First-principles data

- BiSb3Te6 [Pm], sheet, 2 layers: r2SCAN+rVV10 EA 4.26 eV
- Ga2NP [P3m1], (11-20) surface, 3.5 Å film: PBEsol+D3(BJ) EA 3.17 eV